Computed values

crystal & symmetry & case & theory & remark & result \\
\hline
quartz (silica) & P3221 & H_i-N_O pair, N↑ − N↓ equivalent to 1 μB at q = -1 and 0 μB at q = -2, higher-lying local minimum at q = -2 & HISS & one charge is never the lowest (negative U); the pair isn't bound at some charges; one vibration describes it poorly; such values missed their lab check & electron–phonon coupling strength (Huang–Rhys factor) in charge state -1, from the geometry of charge state -2 24; effective harmonic phonon energy of the q = -1 potential energy curve in the -1/-2 configuration coordinate diagram 104 meV; effective harmonic phonon energy of the q = -2 potential energy curve in the -1/-2 configuration coordinate diagram 51 meV; photoluminescence linewidth at 0 K for recombination of a valence-band hole with the defect in charge state -2 0.58 eV \\
A-lanthana & - & Co_La, N↑ − N↓ equivalent to 3 μB at q = -1 and 2 μB at q = -2, higher-lying local minimum at q = -2 & DD-r2SCAN & it has rearranged away from the named sites; one vibration describes it poorly; such values missed their lab check & electron–phonon coupling strength (Huang–Rhys factor) in charge state -1, from the geometry of charge state -2 47; effective harmonic phonon energy of the q = -1 potential energy curve in the -1/-2 configuration coordinate diagram 34 meV; effective harmonic phonon energy of the q = -2 potential energy curve in the -1/-2 configuration coordinate diagram 18 meV \\
h-BN & P63/mmc & B on N's site, net spin 1 μB at charge +1 and 0 μB at charge 0 & HISS & one vibration describes it poorly; such values missed their lab check & electron–phonon coupling strength (Huang–Rhys factor) in charge state +1, from the geometry of charge state 0 18; effective harmonic phonon energy of the q = +1 potential energy curve in the +1/0 configuration coordinate diagram 33 meV; electron–phonon coupling strength (Huang–Rhys factor) in charge state 0, from the geometry of charge state +1 98; effective harmonic phonon energy of the q = 0 potential energy curve in the +1/0 configuration coordinate diagram 17 meV; full width at half maximum of the emission band at 0 K for electron capture at charge +1 0.39 eV \\
3C-silicon carbide & - & F_C, net magnetization 1 μB (q = +2), 0 μB (q = +1) & HISS & one vibration describes it poorly; such values missed their lab check & electron–phonon coupling strength (Huang–Rhys factor) in charge state +2, from the geometry of charge state +1 41; effective harmonic phonon energy of the q = +2 potential energy curve in the +2/+1 configuration coordinate diagram 28 meV; electron–phonon coupling strength (Huang–Rhys factor) in charge state +1, from the geometry of charge state +2 15; effective harmonic phonon energy of the q = +1 potential energy curve in the +2/+1 configuration coordinate diagram 37 meV \\